DFT results

Crystal, Space group, Functional, Remark, Maximum local moment m_max [μB], Magnetisation μ0M [T], Energy change from FM to the most stable non-FM ordering [meV per magnetic atom]
CuCrP2Se6, C2, r²SCAN+rVV10, the magnetic order is undecided, 2.92, 0.16, 0.0